DFT results

ordered ZnSe₀.₂₅S₀.₇₅ (space group #215), interstitial phosphorus atom (Pᵢ), alloy with an ordered atomic arrangement | r2SCAN meta-GGA | shortest P–S separation, defect charge +3: 2.13 Å | shortest P–S separation, defect charge +2: 2.09 Å | shortest P–S separation, defect charge 0: 2.02 Å | shortest P–S separation, defect charge -1: 2.09 Å